Relaxed structures from a DFT study of these cases:
- a C dangling bond (backed by three Si) with added O near the interface of SiO2 on the polar faces of 4H-SiC
- a C dangling bond (backed by three Si) near the interface of SiO2 on the polar faces of 4H-SiC

They can include metastable forms and reference structures, such as a clean host or a free molecule. Learned potentials proposed many of the starting structures, and made any amorphous part.

A periodic cell (C91H7O64Si120, charge +1), relaxed in r2SCAN:
282
Lattice="11.0972 0 0 -0.4268 11.089 0 -0.8096 0.6209 25.9901" pbc="T T T"
O 2.514 2.651 0.08
C 4.133 4.706 0.486
C 5.008 1.617 0.608
C 3.168 7.616 0.619
C 7.967 1.023 0.722
C 0.97 5.289 0.712
C 6.178 6.888 0.678
C 8.27 9.028 0.683
C 2.324 10.571 0.736
C 10.812 0.085 0.752
C 9.938 3.049 0.785
C 7.026 3.898 0.77
C 9.185 6.073 0.803
C 0.183 8.29 0.788
C 5.296 9.815 0.763
C 1.554 2.298 0.856
Si 3.882 2.981 1.147
Si 2.759 5.85 1.167
Si 6.64 2.17 1.344
Si 5.776 5.178 1.291
Si 7.859 7.332 1.345
Si 4.877 8.086 1.319
Si 1.9 8.808 1.331
Si 7.025 10.313 1.26
Si 4.043 11.047 1.35
Si 1.394 0.515 1.426
Si 0.44 3.66 1.446
Si 8.704 4.339 1.394
Si -0.227 6.593 1.429
Si 9.961 9.474 1.372
Si 9.614 1.351 1.497
C 3.585 2.891 3.058
C 2.741 5.842 3.111
C 6.59 2.151 3.222
C 5.724 5.12 3.183
C 7.868 7.32 3.226
C 4.871 8.071 3.201
C 1.897 8.803 3.219
C 7.025 10.309 3.178
C 4.03 11.035 3.222
C 1.445 0.65 3.276
C 9.586 1.383 3.326
C 0.585 3.611 3.288
C 8.721 4.362 3.262
C -0.23 6.571 3.281
C 9.988 9.514 3.251
Si 3.177 1.168 3.83
Si 5.304 3.39 3.815
Si 2.326 4.131 3.796
Si 4.44 6.344 3.819
Si 1.488 7.07 3.849
Si 6.582 8.57 3.834
Si 6.165 0.426 3.855
Si 0.184 1.885 3.934
Si 8.288 2.635 3.895
Si 10.417 4.86 3.915
Si 7.428 5.601 3.862
Si 9.569 7.801 3.892
Si 3.6 9.304 3.858
Si 0.603 10 3.896
Si 8.713 10.743 3.899
C 6.162 0.415 5.742
C 3.174 1.175 5.732
C 5.294 3.378 5.714
C 2.335 4.119 5.707
C 7.432 5.595 5.744
C 4.444 6.343 5.717
C 1.485 7.071 5.739
C 6.581 8.564 5.729
C 3.599 9.303 5.748
C 0.189 1.893 5.794
C 8.287 2.632 5.767
C 10.43 4.852 5.777
C 9.575 7.805 5.768
C 0.611 10.022 5.777
C 8.715 10.752 5.774
Si 1.474 0.665 6.403
Si 9.566 1.392 6.393
Si 6.573 2.135 6.372
Si 3.601 2.89 6.378
Si 0.631 3.627 6.382
Si 8.715 4.361 6.383
Si 5.717 5.11 6.356
Si 2.754 5.84 6.377
Si -0.224 6.581 6.381
Si 7.855 7.327 6.369
Si 4.876 8.066 6.371
Si 1.902 8.793 6.394
Si 9.999 9.528 6.407
Si 7.006 10.275 6.397
Si 4.028 11.026 6.384
C 5.718 5.109 8.235
C -0.219 6.583 8.249
C 7.855 7.333 8.238
C 1.474 0.67 8.286
C 9.569 1.391 8.258
C 6.571 2.128 8.251
C 3.605 2.885 8.273
C 0.639 3.628 8.254
C 8.723 4.358 8.25
C 2.751 5.839 8.271
C 4.879 8.063 8.26
C 1.901 8.795 8.277
C 10.003 9.535 8.283
C 7.006 10.28 8.283
C 4.026 11.022 8.277
Si 6.984 3.858 8.842
Si 9.155 6.115 8.835
Si 7.865 0.919 8.919
Si 4.874 1.652 8.939
Si 1.904 2.401 8.927
Si 10.033 3.107 8.856
Si 4.026 4.607 8.918
Si 1.046 5.346 8.916
Si 6.156 6.83 8.892
Si 3.182 7.564 8.919
Si 0.191 8.302 8.91
Si 8.288 9.046 8.911
Si 5.301 9.784 8.923
Si 2.326 10.522 8.918
Si -0.671 11.266 8.914
C 10.046 3.096 10.714
C 6.979 3.848 10.689
C 9.156 6.12 10.68
C 7.872 0.923 10.826
C 1.903 2.409 10.829
C 4.032 4.609 10.822
C 1.046 5.343 10.822
C 6.16 6.829 10.785
C 3.187 7.566 10.822
C 0.188 8.296 10.795
C 8.29 9.046 10.801
C 5.303 9.784 10.824
C 2.322 10.524 10.803
C -0.673 11.275 10.801
C 4.874 1.651 10.864
Si 8.726 4.355 11.112
Si 1.468 0.675 11.417
Si 5.765 5.092 11.397
Si -0.263 6.561 11.409
Si 7.876 7.299 11.399
Si 1.892 8.799 11.428
Si 10.008 9.543 11.407
Si 7.014 10.28 11.449
Si 9.582 1.426 11.461
Si 6.6 2.164 11.458
Si 3.596 2.901 11.506
Si 0.599 3.622 11.465
Si 2.759 5.843 11.463
Si 4.896 8.059 11.47
Si 4.017 10.998 11.484
C 8.734 4.338 12.835
C 1.474 0.677 13.271
C 5.811 5.079 13.276
C -0.289 6.534 13.308
C 7.896 7.271 13.294
C 1.875 8.796 13.301
C 10.013 9.559 13.275
C 7.017 10.279 13.335
C 9.581 1.452 13.437
C 6.615 2.175 13.388
C 0.562 3.626 13.416
C 2.78 5.858 13.367
C 4.916 8.054 13.411
C 4.017 10.98 13.404
C 3.579 2.92 13.465
Si 7.632 5.437 13.811
Si 8.351 2.878 13.894
Si 10.191 4.792 13.865
Si 4.551 6.298 13.933
Si 1.417 7.072 13.909
Si 9.592 7.815 13.862
Si 0.615 10.045 13.897
Si 8.725 10.778 13.941
Si 6.165 0.427 13.973
Si 3.161 1.146 13.97
Si 0.223 1.873 14.002
Si 5.344 3.411 13.971
Si 6.659 8.527 13.976
Si 3.554 9.215 14.04
Si 2.244 4.194 14.053
C 8.714 4.407 15.16
H 1.258 7.146 15.356
O 9.535 7.949 15.492
O 0.672 10.213 15.543
O 6.054 0.43 15.588
O 2.961 1.027 15.601
O 5.51 3.621 15.602
O 4.791 6.161 15.562
O 6.986 8.568 15.609
O 8.731 10.524 15.574
O 0.433 1.661 15.662
O 1.995 4.477 15.669
O 3.331 8.938 15.656
Si 8.485 9.013 16.146
Si 1.535 0.546 16.233
H 8.694 4.448 16.246
Si 5.188 4.911 16.531
H 10.413 1.756 17.083
Si 2.403 5.128 17.108
O 2.447 6.745 17.104
Si 3.091 8.238 17.117
Si 6.228 0.743 17.15
O 7.453 1.783 17.311
O 3.884 4.563 17.421
O 6.282 5.279 17.657
O 8.76 8.966 17.713
O 4.891 1.447 17.756
O 4.556 8.17 17.786
O 1.232 11.505 17.833
O 10.026 1.532 17.942
O 6.092 10.402 17.871
O 2.11 9.106 18.07
O 1.504 4.572 18.335
Si 8.617 2.158 18.369
O 8.736 3.78 18.505
Si 5.589 9.06 18.637
O 8.967 6.484 18.7
Si 8.401 7.987 18.944
Si 1.494 10.323 18.939
O 6.789 8.061 19.055
Si 4.571 2.211 19.153
O 3.007 2.594 19.291
Si 5.895 5.037 19.255
O 5.503 3.481 19.418
Si 8.715 5.077 19.477
O 0.083 9.998 19.646
Si 1.894 3.694 19.654
H 4.845 5.932 19.732
O 8.18 1.462 19.768
O 4.86 9.547 19.983
O 7.243 5.23 20.135
O 0.542 2.987 20.206
O 2.514 10.671 20.173
O 4.987 1.16 20.304
O 9.058 8.584 20.284
O 9.812 4.862 20.641
Si 4.067 10.761 20.668
Si -0.989 9.688 20.809
O 2.445 4.65 20.878
Si 8.699 1.166 21.258
Si -0.504 3.601 21.293
O 9.288 10.993 21.301
O 9.539 2.473 21.744
O 1.054 6.702 21.746
O -0.223 9.032 22.085
O 7.388 0.902 22.195
Si 1.659 5.252 22.163
O 4.528 10.66 22.227
O 0.418 4.228 22.5
Si 0.189 7.632 22.746
Si 5.648 11.525 23.032
O 9.957 6.793 23.194
O 2.554 5.535 23.493
O 5.29 1.631 23.758
O 8.801 4.467 24.098
O 1.122 7.879 24.06
O 4.106 3.712 24.238
O 6.682 8.267 24.249
O 2.71 1.518 24.303
O 9.777 2.056 24.344
O 5.131 5.994 24.281
O 3.926 8.151 24.266
O 2.366 10.077 24.326
O 8.711 10.387 24.318
O 6.155 10.678 24.309
O 0.007 11.271 24.326
Si 9.571 5.881 24.456
Si 3.716 5.208 24.565
Si 4.129 2.195 24.692
Si 5.338 7.522 24.794
Si 2.428 8.528 24.754
Si 7.312 9.687 24.815
Si 1.516 11.314 24.87
Si 9.631 11.632 24.867
Si 8.77 3.129 25.032
O 7.437 2.13 25.318
O -0.126 5.634 25.292
O 8.536 6.772 25.346
H 6.255 4.514 25.666
H -0.653 8.86 25.683
H 4.458 10.443 25.659

A periodic cell (C91H7O64Si120, charge +1), relaxed in r2SCAN:
282
Lattice="11.0972 0 0 -0.4268 11.089 0 -0.8096 0.6209 25.9901" pbc="T T T"
O 1.598 1.712 0.122
C 4.086 4.668 0.488
C 4.932 1.621 0.633
C 3.177 7.603 0.612
C 10.775 0.03 0.736
C 7.962 1.03 0.725
C 0.967 5.361 0.712
C 6.157 6.858 0.68
C 8.247 8.996 0.678
C 2.332 10.487 0.731
C 1.974 2.709 0.83
C 10.031 3.028 0.778
C 7.032 3.876 0.767
C 9.177 6.051 0.8
C 0.17 8.285 0.792
C 5.296 9.81 0.761
Si 2.761 5.86 1.173
Si 1.368 0.392 1.329
Si 6.607 2.161 1.345
Si 3.78 2.965 1.263
Si 5.761 5.141 1.29
Si 7.842 7.303 1.343
Si 4.878 8.079 1.318
Si 1.9 8.761 1.335
Si 7.025 10.307 1.254
Si 0.519 3.713 1.445
Si 8.732 4.305 1.384
Si -0.248 6.603 1.431
Si 9.931 9.443 1.37
Si 4.029 11.026 1.354
Si 9.627 1.344 1.491
C 2.749 5.844 3.12
C 1.462 0.69 3.173
C 6.593 2.147 3.227
C 3.628 2.909 3.167
C 5.73 5.111 3.187
C 7.871 7.313 3.224
C 4.876 8.069 3.201
C 1.9 8.796 3.219
C 9.986 9.51 3.247
C 7.029 10.307 3.175
C 4.03 11.031 3.224
C 9.597 1.381 3.318
C 0.612 3.628 3.29
C 8.733 4.351 3.255
C -0.229 6.572 3.282
Si 3.188 1.176 3.83
Si 2.345 4.14 3.833
Si 4.45 6.343 3.823
Si 6.588 8.567 3.831
Si 6.169 0.424 3.856
Si 0.196 1.897 3.903
Si 8.296 2.628 3.89
Si 5.328 3.391 3.854
Si 10.425 4.859 3.912
Si 7.437 5.594 3.856
Si 1.49 7.068 3.855
Si 9.572 7.799 3.893
Si 3.604 9.3 3.859
Si 0.607 10.011 3.861
Si 8.717 10.744 3.894
C 6.166 0.416 5.743
C 3.176 1.173 5.731
C 5.314 3.381 5.742
C 2.343 4.128 5.731
C 7.44 5.595 5.742
C 4.452 6.343 5.722
C 1.489 7.073 5.743
C 6.587 8.564 5.727
C 3.605 9.303 5.747
C 0.619 10.037 5.749
C 0.201 1.896 5.773
C 8.296 2.631 5.764
C 10.437 4.853 5.776
C 9.581 7.807 5.768
C 8.719 10.754 5.769
Si 1.48 0.671 6.397
Si 9.577 1.394 6.385
Si 6.585 2.135 6.381
Si 3.611 2.892 6.385
Si 0.637 3.629 6.383
Si 8.721 4.36 6.381
Si 5.728 5.114 6.366
Si 2.762 5.848 6.387
Si -0.22 6.582 6.382
Si 7.861 7.328 6.367
Si 4.883 8.068 6.372
Si 1.906 8.8 6.385
Si 10.005 9.534 6.396
Si 7.011 10.277 6.396
Si 4.033 11.026 6.383
C 8.728 4.36 8.25
C 5.724 5.114 8.243
C -0.215 6.585 8.249
C 7.859 7.335 8.237
C 1.478 0.673 8.281
C 9.577 1.394 8.252
C 6.58 2.129 8.257
C 3.612 2.886 8.278
C 0.642 3.629 8.255
C 2.757 5.845 8.278
C 4.884 8.067 8.261
C 1.903 8.802 8.271
C 10.011 9.539 8.275
C 7.012 10.283 8.282
C 4.031 11.025 8.277
Si 6.99 3.861 8.845
Si 9.159 6.117 8.835
Si 7.874 0.92 8.919
Si 4.881 1.654 8.942
Si 1.908 2.404 8.927
Si 10.037 3.109 8.856
Si 4.032 4.611 8.922
Si 1.051 5.349 8.917
Si 6.162 6.835 8.895
Si 3.186 7.57 8.919
Si 0.196 8.305 8.906
Si 8.295 9.049 8.907
Si 5.306 9.788 8.923
Si 2.33 10.527 8.916
Si -0.665 11.27 8.91
C 10.049 3.099 10.713
C 6.983 3.852 10.692
C 9.16 6.123 10.68
C 7.877 0.927 10.826
C 1.906 2.413 10.829
C 4.036 4.613 10.825
C 1.049 5.346 10.822
C 6.164 6.834 10.788
C 3.19 7.572 10.822
C 0.192 8.3 10.793
C 8.295 9.049 10.798
C 5.308 9.788 10.824
C 2.325 10.528 10.801
C -0.669 11.278 10.799
C 4.879 1.654 10.867
Si 8.73 4.358 11.114
Si 1.471 0.679 11.416
Si 5.769 5.097 11.399
Si -0.26 6.566 11.408
Si 7.88 7.304 11.4
Si 1.895 8.804 11.427
Si 10.012 9.548 11.406
Si 7.019 10.284 11.448
Si 9.586 1.43 11.461
Si 6.604 2.167 11.459
Si 3.599 2.905 11.507
Si 0.602 3.626 11.465
Si 2.762 5.848 11.463
Si 4.899 8.065 11.472
Si 4.02 11.002 11.485
C 8.737 4.343 12.836
C 1.476 0.681 13.271
C 5.813 5.085 13.277
C -0.287 6.539 13.308
C 7.899 7.276 13.294
C 1.877 8.801 13.3
C 10.015 9.563 13.273
C 7.019 10.284 13.334
C 9.583 1.457 13.436
C 6.618 2.18 13.389
C 0.564 3.63 13.416
C 2.782 5.864 13.367
C 4.917 8.059 13.412
C 4.018 10.984 13.404
C 3.582 2.925 13.466
Si 7.634 5.442 13.812
Si 8.354 2.883 13.895
Si 10.194 4.798 13.865
Si 4.553 6.303 13.934
Si 1.419 7.078 13.908
Si 9.594 7.821 13.862
Si 0.617 10.05 13.897
Si 8.728 10.783 13.941
Si 6.167 0.432 13.973
Si 3.163 1.151 13.97
Si 0.225 1.878 14.002
Si 5.346 3.416 13.973
Si 6.66 8.532 13.976
Si 3.555 9.22 14.042
Si 2.246 4.199 14.052
C 8.717 4.412 15.161
H 1.259 7.153 15.355
O 9.536 7.956 15.492
O 0.671 10.219 15.543
O 6.053 0.437 15.588
O 2.959 1.032 15.601
O 5.509 3.628 15.604
O 4.791 6.168 15.563
O 6.986 8.573 15.609
O 8.732 10.53 15.573
O 0.431 1.667 15.662
O 1.993 4.484 15.668
O 3.328 8.946 15.659
Si 8.485 9.019 16.145
Si 1.533 0.552 16.232
H 8.697 4.453 16.247
Si 5.186 4.918 16.532
H 10.404 1.759 17.098
Si 2.399 5.137 17.106
O 2.442 6.753 17.102
Si 3.08 8.249 17.12
Si 6.221 0.752 17.151
O 7.446 1.792 17.313
O 3.879 4.572 17.42
O 6.278 5.287 17.66
O 8.755 8.974 17.713
O 4.884 1.458 17.753
O 4.542 8.184 17.795
O 1.226 11.513 17.833
O 6.081 10.411 17.872
O 10.015 1.534 17.954
O 2.092 9.111 18.071
O 1.498 4.584 18.333
Si 8.605 2.16 18.379
O 8.726 3.782 18.517
Si 5.58 9.072 18.643
O 8.955 6.493 18.699
Si 8.391 7.997 18.944
Si 1.481 10.332 18.942
O 6.78 8.07 19.054
Si 4.561 2.222 19.15
O 2.996 2.602 19.286
Si 5.887 5.047 19.257
O 5.492 3.491 19.419
Si 8.705 5.087 19.479
Si 1.885 3.703 19.651
H 4.836 5.942 19.732
O 0.068 10.021 19.653
O 8.158 1.457 19.772
O 4.858 9.56 19.992
O 7.233 5.239 20.139
O 0.531 2.999 20.201
O 2.506 10.677 20.174
O 4.974 1.172 20.302
O 9.046 8.598 20.283
O 9.807 4.883 20.64
Si 4.058 10.773 20.671
Si 10.092 9.703 20.814
O 2.438 4.656 20.878
Si 8.675 1.177 21.267
Si -0.517 3.613 21.286
O 9.266 11.002 21.318
O 9.518 2.491 21.726
O 1.052 6.711 21.744
O -0.235 9.037 22.082
O 7.364 0.928 22.211
Si 1.648 5.258 22.161
O 4.511 10.681 22.232
O 0.407 4.234 22.496
Si 0.183 7.64 22.742
Si 5.633 11.525 23.054
O 9.959 6.79 23.194
O 2.531 5.533 23.5
O 5.266 1.593 23.836
O 8.848 4.444 24.1
O 1.114 7.89 24.059
O 4.064 3.687 24.219
O 6.668 8.222 24.249
O 2.663 1.518 24.328
O 9.726 1.976 24.289
O 5.104 5.958 24.299
O 3.922 8.128 24.256
O 2.388 10.072 24.306
O 8.705 10.312 24.301
O 6.158 10.644 24.299
O -0.007 11.197 24.331
Si 9.589 5.872 24.457
Si 3.684 5.179 24.575
Si 4.083 2.187 24.723
Si 2.43 8.522 24.745
Si 5.321 7.488 24.797
Si 7.3 9.641 24.808
Si 9.607 11.572 24.841
Si 1.505 11.279 24.864
Si 8.811 3.099 25.026
O 7.445 2.146 25.329
O -0.102 5.646 25.298
O 8.547 6.756 25.346
H 6.255 4.487 25.662
H -0.661 8.848 25.688
H 4.455 10.44 25.658

A periodic cell (C91H7O64Si120, charge +2, net moment 1 μB), relaxed in r2SCAN:
282
Lattice="11.0972 0 0 -0.4268 11.089 0 -0.8096 0.6209 25.9901" pbc="T T T"
C 4.059 4.636 0.493
C 4.929 1.628 0.626
C 1.866 2.413 0.647
C 3.167 7.615 0.617
C 10.844 0.107 0.737
C 7.955 1.035 0.724
C 0.97 5.294 0.699
C 6.155 6.86 0.686
C 8.27 9.021 0.686
C 2.319 10.565 0.727
C 10.007 3.037 0.772
C 7.027 3.883 0.765
C 9.18 6.06 0.795
C 0.182 8.282 0.785
C 5.296 9.811 0.762
Si 2.754 5.854 1.168
Si 6.6 2.172 1.345
Si 3.724 2.93 1.251
Si 5.745 5.136 1.285
Si 7.847 7.32 1.34
Si 4.874 8.081 1.317
Si 1.893 8.806 1.327
Si 7.026 10.313 1.252
Si 4.034 11.037 1.348
Si 1.428 0.568 1.394
Si 0.522 3.634 1.428
Si 8.724 4.318 1.38
Si -0.241 6.59 1.432
Si 9.97 9.485 1.36
Si 9.622 1.355 1.488
C 3.606 2.895 3.147
C 2.744 5.841 3.117
C 1.463 0.676 3.246
C 6.587 2.149 3.228
C 5.723 5.11 3.185
C 7.871 7.316 3.224
C 4.873 8.07 3.203
C 1.9 8.806 3.216
C 9.995 9.519 3.243
C 7.028 10.309 3.177
C 4.03 11.033 3.226
C 9.595 1.384 3.321
C 0.613 3.606 3.268
C 8.729 4.354 3.253
C -0.227 6.569 3.28
Si 5.314 3.39 3.84
Si 2.337 4.135 3.822
Si 4.445 6.343 3.817
Si 1.492 7.073 3.846
Si 6.585 8.569 3.828
Si 6.167 0.424 3.853
Si 3.186 1.17 3.851
Si 0.193 1.89 3.923
Si 8.291 2.63 3.886
Si 10.427 4.853 3.897
Si 7.432 5.595 3.85
Si 9.572 7.805 3.883
Si 3.604 9.303 3.856
Si 0.61 10.014 3.874
Si 8.716 10.746 3.891
C 6.165 0.415 5.745
C 3.179 1.172 5.749
C 5.306 3.379 5.736
C 2.338 4.124 5.728
C 7.437 5.595 5.74
C 4.449 6.343 5.72
C 1.489 7.074 5.74
C 6.586 8.564 5.728
C 3.604 9.303 5.75
C 0.196 1.896 5.79
C 8.292 2.63 5.764
C 10.438 4.849 5.768
C 9.581 7.808 5.763
C 0.618 10.031 5.765
C 8.719 10.754 5.772
Si 1.479 0.668 6.402
Si 9.572 1.394 6.387
Si 6.581 2.134 6.375
Si 3.608 2.891 6.386
Si 0.635 3.628 6.383
Si 8.721 4.36 6.373
Si 5.725 5.112 6.358
Si 2.76 5.845 6.381
Si -0.22 6.581 6.372
Si 7.86 7.327 6.361
Si 4.881 8.067 6.367
Si 1.906 8.798 6.386
Si 10.006 9.532 6.397
Si 7.011 10.275 6.393
Si 4.034 11.024 6.387
C 8.727 4.36 8.249
C 5.723 5.113 8.241
C -0.215 6.584 8.246
C 7.859 7.335 8.236
C 1.476 0.672 8.29
C 9.573 1.393 8.259
C 6.577 2.128 8.257
C 3.61 2.887 8.283
C 0.641 3.63 8.261
C 2.756 5.844 8.277
C 4.883 8.066 8.262
C 1.904 8.8 8.276
C 10.009 9.538 8.28
C 7.011 10.281 8.284
C 4.031 11.023 8.283
Si 6.989 3.858 8.841
Si 9.161 6.117 8.831
Si 7.872 0.918 8.921
Si 4.88 1.651 8.943
Si 1.909 2.401 8.931
Si 10.036 3.109 8.858
Si 4.031 4.609 8.922
Si 1.052 5.349 8.917
Si 6.162 6.833 8.892
Si 3.188 7.567 8.92
Si 0.198 8.303 8.906
Si 8.295 9.047 8.907
Si 5.307 9.784 8.925
Si 2.331 10.523 8.919
Si -0.664 11.267 8.914
C 10.05 3.097 10.723
C 6.98 3.851 10.691
C 9.159 6.124 10.679
C 7.876 0.926 10.83
C 1.905 2.414 10.834
C 4.035 4.613 10.827
C 1.05 5.347 10.825
C 6.163 6.833 10.787
C 3.19 7.572 10.824
C 0.191 8.299 10.795
C 8.293 9.049 10.8
C 5.307 9.787 10.827
C 2.325 10.527 10.806
C -0.671 11.279 10.803
C 4.877 1.654 10.87
Si 8.72 4.367 11.114
Si 1.468 0.681 11.424
Si 5.764 5.1 11.402
Si -0.263 6.567 11.414
Si 7.875 7.307 11.403
Si 1.891 8.805 11.435
Si 10.008 9.549 11.413
Si 9.581 1.43 11.473
Si 6.601 2.169 11.467
Si 3.597 2.908 11.516
Si 0.6 3.629 11.476
Si 2.76 5.851 11.471
Si 4.897 8.067 11.478
Si 7.015 10.285 11.455
Si 4.017 11.003 11.493
C 8.749 4.33 12.838
C 1.478 0.679 13.275
C 5.82 5.079 13.277
C -0.285 6.535 13.312
C 7.903 7.269 13.294
C 1.878 8.798 13.305
C 10.017 9.559 13.278
C 7.021 10.28 13.338
C 9.586 1.452 13.443
C 6.62 2.176 13.394
C 0.568 3.628 13.42
C 2.785 5.861 13.371
C 4.921 8.056 13.413
C 4.02 10.98 13.408
C 3.585 2.923 13.472
Si 7.634 5.441 13.82
Si 8.352 2.881 13.907
Si 10.195 4.798 13.876
Si 4.555 6.302 13.944
Si 1.42 7.077 13.921
Si 9.594 7.82 13.873
Si 0.616 10.05 13.909
Si 6.166 0.429 13.987
Si 3.163 1.15 13.983
Si 0.227 1.877 14.017
Si 5.347 3.416 13.986
Si 6.66 8.531 13.986
Si 8.727 10.78 13.954
Si 2.246 4.201 14.068
Si 3.555 9.219 14.055
C 8.713 4.415 15.164
H 1.256 7.152 15.366
O 9.535 7.953 15.499
O 0.67 10.221 15.55
O 6.051 0.428 15.595
O 2.961 1.028 15.608
O 5.519 3.631 15.609
O 4.801 6.166 15.565
O 6.989 8.567 15.612
O 8.733 10.524 15.58
O 0.439 1.669 15.668
O 1.986 4.489 15.674
O 3.328 8.94 15.663
Si 1.536 0.551 16.25
H 8.688 4.459 16.25
Si 8.485 9.016 16.161
Si 5.189 4.918 16.546
H 10.42 1.788 17.122
Si 2.397 5.136 17.119
O 2.445 6.752 17.102
Si 3.086 8.247 17.134
Si 6.227 0.745 17.162
O 7.455 1.784 17.301
O 3.877 4.567 17.416
O 6.279 5.291 17.668
O 8.756 8.972 17.723
O 4.89 1.452 17.759
O 4.55 8.181 17.797
O 1.229 11.513 17.845
O 6.091 10.402 17.875
O 10.017 1.53 17.961
O 2.098 9.115 18.074
O 1.497 4.579 18.339
Si 8.605 2.16 18.378
O 8.724 3.783 18.499
O 8.955 6.489 18.69
Si 5.585 9.068 18.654
Si 8.394 7.989 18.955
Si 1.484 10.329 18.956
O 6.783 8.065 19.062
Si 4.566 2.217 19.158
O 3.003 2.602 19.284
Si 5.894 5.044 19.269
O 5.501 3.486 19.415
Si 8.712 5.082 19.472
Si 1.889 3.697 19.66
H 4.84 5.936 19.743
O 0.068 10.011 19.651
O 8.15 1.458 19.767
O 4.857 9.559 19.996
O 7.244 5.233 20.142
O 0.539 2.986 20.203
O 2.506 10.674 20.186
O 4.977 1.168 20.309
O 9.052 8.586 20.292
O 9.82 4.876 20.623
Si 4.06 10.77 20.682
Si -1.003 9.7 20.817
O 2.439 4.654 20.881
Si 8.677 1.176 21.26
Si -0.512 3.608 21.282
O 9.265 11.001 21.306
O 9.516 2.491 21.718
O 1.052 6.713 21.741
O -0.231 9.044 22.089
O 7.37 0.922 22.205
Si 1.644 5.258 22.161
O 4.515 10.678 22.241
O 0.401 4.238 22.491
Si 0.185 7.642 22.739
Si 5.642 11.526 23.052
O 9.955 6.795 23.187
O 2.526 5.536 23.5
O 5.288 1.604 23.828
O 8.823 4.46 24.099
O 1.114 7.889 24.057
O 4.082 3.694 24.211
O 2.696 1.51 24.305
O 9.707 1.997 24.28
O 5.092 5.968 24.314
O 3.924 8.146 24.261
O 6.672 8.235 24.266
O 2.376 10.075 24.323
O 8.723 10.337 24.326
O 6.169 10.656 24.305
O 0.003 11.247 24.308
Si 9.574 5.882 24.446
Si 3.673 5.176 24.574
Si 4.102 2.194 24.709
Si 2.427 8.524 24.746
Si 5.32 7.499 24.8
Si 7.314 9.657 24.814
Si 9.627 11.608 24.843
Si 1.508 11.3 24.855
Si 8.787 3.111 25.018
O 7.431 2.149 25.333
O -0.11 5.69 25.289
O 8.54 6.767 25.344
O 0.951 3.108 25.382
H 6.248 4.493 25.661
H -0.651 8.848 25.68
H 4.455 10.441 25.659
